Task: estimate the PBEsol on rescaled r2SCAN geometries result for a freestanding 0.78-nm-thick (111)-oriented thin film of AlIr (Pm-3m, cubic) (9-layer slab, Al-terminated on both sides) (remark: this method missed its lab check on elements' work functions).
Answer: work function Φ 4.71 eV

Q: What does transition-state theory on r2SCAN+rVV10 give for the reaction CH3O3S* + H2O → MeSO3H + OH* at a full inhibitor layer of methanesulfonic acid (bound by MeSO3H → CH3SO3* + ½ H2; 6.1 per nm²) on clean (110) surface of tungsten (cell footprint 1.48 nm², gas pressure set to 10 Pa) (remark: this method missed its lab check on layers' densities and losses; a higher saddle may lie on the way; a lower path may exist; includes a rearrangement of the surface; the top comes before the co-reactant splits)?
A: The Arrhenius activation energy of the surface reaction starting from the adsorbed state at 250 °C is 1.96 eV, the log10 of the attempt frequency for reaction from the adsorbed state in s⁻¹ at 250 °C is 13.1 and the log10[k(250 °C)/s⁻¹] for the adsorbed precursor state reacting is -5.8.

Task: estimate the r2SCAN-D4/SMD//B3LYP-D4 with no outer waters result for the complexation equilibrium [Ni(H2O)6]²⁺(aq) + C6H6NO6³⁻(aq) ⇌ [Ni(C6H6NO6)(H2O)2]⁻(aq) + 4 H2O (ligand, in any protonation state: nitrilotriacetate) (remark: the same calculation in ωB97M-V/SMD missed its lab check; the method's mean absolute error on like measurements is 8.8 log units).
Answer: lg K for complex formation at 25 °C 32.7

Task: estimate the DLPNO-CCSD(T)/CBS//B3LYP-D4 plus ωB97M-V/SMD solvation result for the reaction of the F⁻ anion with MoO2(OH)–OMoO2OH (model compound for MoO3) that cleaves the Mo–O linkage in water (1 M etchant, 3 more waters treated explicitly, bond from the metal to the incoming group forms first) (remark: this method missed its lab check; the vibrations don't confirm a saddle; the metal has fewer neighbors than in many solids, so may react far more easily than its film; the metal may hold too few waters; ωB97M-V's barriers on metals are below measured ones; forms with a further bridge, which can be much lower, were left out).
Answer: Δ‡G at 25 °C (greatest increase from the reactants or any preceding local minimum) 41.7 kJ mol⁻¹ and log10 k (Eyring, per bond, k in s⁻¹, 25 °C, 1 M etchant) 5.5